When Ta4Se3S5 [Cm] (Cm order with 58% unlike pairs) is calculated with rVV10, the DOS within ~0.4 eV of EF is 0.483 states/eV per atom.
When RuIrO4 [Cmmm] (+2% uniaxial strain along [010]) is calculated with r²SCAN, the maximum first-shell bond length around ruthenium is 1.981 Å and the average Poisson strain is -0.342 %.